First-principles data

Q: What does PBEsol on HSE06 geometries give for the Ta$_{Hf}$–Sr$_{Hf}$ center in m-HfO$_{2}$ (charge -2, spin 1/2, about C1 symmetry, nucleus: Hf with 7 O at 2.07 to 2.26 Å, 3.41 Å from the atom with the most spin) (remark: hardly checked against measurements for such a metal; the isotropic part lacks core polarization)?
A: The isotropic ¹⁷⁷Hf hyperfine coupling a is 12.5 MHz and the axial ¹⁷⁷Hf hyperfine coupling b (A∥ = a + 2b) is 0.51 MHz.